{"formula": "CrSiF₆·4H₂O", "sg": "P2₁/c, no. 14", "xc": "r2SCAN+U+rVV10", "max. phonon frequency [cm-1]": 3647, "highest zone-centre LO frequency [cm-1]": 3647, "first moment of the normalized phonon density of states [cm-1]": 906, "Debye temperature from the first moment of the phonon density of states [K]": 1738, "largest phonon band gap [cm-1]": 1809, "phonon zero-point energy EZP [meV per atom]": 168.5}
{"formula": "Hg₃Se₂S", "sg": "Cmc2₁, no. 36", "xc": "r2SCAN+rVV10", "remark": "may be too low, without LO-TO splitting", "max. phonon frequency [cm-1]": 266}